Task: estimate the r2SCAN meta-GGA result for dysprosium gallium garnet (Dy3Ga5O12) (on the r2SCAN+rVV10 structure) (remark: of the electrons alone, at long wavelengths).
Answer: real part of the refractive index 1.96 and birefringence Δn 0.000

Task: estimate the G0W0 from r²SCAN result for ZnAl2O4 spinel (Fd-3m) (on the r2SCAN structure).
Answer: calculated band gap Eg 7.24 eV